DFT results

Task: estimate the r²SCAN on HSE06 geometries result for Pt on Zr's site in monoclinic ZrO2 [P21/c] (charge -1, spin 1/2, about C1 symmetry, nucleus: Pt with 6 O at 1.98 to 2.29 Å, part of the defect and with the most spin) (remark: transition-metal guests' couplings missed their lab check; this charge is never the stable one; much of the isotropic part may be the PAW potential's error; the orbital term is left out, and may be large; in a test radical the isotropic part was over 25% off the all-electron value).
Answer: A_iso(¹⁹⁵Pt) 650 MHz